When a rutile TiO2 supercell (8 formula units) with 4 Ga and 4 Sb substituting for Ti atoms (lowest-energy config. found, stress = 0, SG P-421m, ideal rutile axes a ≤ b) is calculated with DFT-PBEsol (remark: not checked against measurements), the lattice constant a is 4.623 Å, the lattice constant b is 4.623 Å, the lattice constant c is 3.061 Å and the volume per formula unit is 32.72 Å³.

We ran DFT-r2SCAN on wurtzite Al0.75Sc0.25N with Ga on 16.7% of the cation sites ((0001) film at -1% biaxial strain, one quasi-random Al28Sc12Ga8N48 cell) (remark: not checked against measurements) and found that its lattice constant a is 3.199 Å and its lattice constant c is 5.111 Å.